DFT results

Compound & Space group & Method & Electronic dielectric permittivity ε$_{el}$ (r2SCAN meta-GGA) \\
\hline
ZrAg$_{2}$Se$_{3}$ & C2/m & r2SCAN & 9.13 \\
hexagonal YGaO3 & P63cm & r2SCAN & 3.90 \\
Rb2AgTaS4 & Fddd & r2SCAN & 3.85 \\
Zn$_{2}$GeO$_{4}$ & Pnma & r2SCAN & 3.36 \\
GaNaP & C2/m & r2SCAN & 8.54 \\
YTa(AsO4)2(SO4) & Cc & r2SCAN & 2.86 \\
YS$_{2}$ & P2$_{1}$/c & r2SCAN & 8.62 \\
Sn$_{7}$Ti$_{3}$O$_{20}$ & Cmmm & r2SCAN & 4.79 \\